Computed values

Calculations on Al₅Co₂MnPtNi in Pm (constrained to the Fe₅Co₂MnPtNi lattice) with r2SCAN meta-GGA (remark: doubtful) yield a net magnetic moment of 0.12 μB/atom. Calculations on Sc₆Cr₂CN in Fm3̄m with r2SCAN meta-GGA yield a net magnetic moment of 1.13 μB/atom. With PBE+U, we obtain for the yttrium rhenium iron oxide YRe₂FeO₈ in P2/c a net magnetic moment of 0.25 μB/atom. With DFT (PBEsol), we obtain for TiCo₂Ag intermetallic in P4/mmm a net magnetic moment of 0.20 μB/atom.